Calculated properties

According to PBEsol, hydrogen diffusion along the Σ=5 (001) twist boundary of face-centred cubic Cu (remark: the same calculation in r2SCAN missed its lab check) has a [310] diffusion activation energy, migration plus any defect formation of 0.28 eV, a [-130] diffusion activation energy, migration plus any defect formation of 0.28 eV, an activation energy in the easiest direction minus the bulk value of -0.13 eV and an activation energy in the easiest direction minus the bulk value, plus the segregation energy of -0.26 eV.
According to RPBE+D4, hydrogen diffusing through bulk rhodium (remark: the same calculation in r2SCAN missed its lab check) has a diffusion activation energy Q, including any defect formation of 0.50 eV.
According to r2SCAN, titanium diffusion in bulk face-centered cubic iridium (remark: this method missed its lab check) has a diffusion activation energy Q, including any defect formation of 4.43 eV.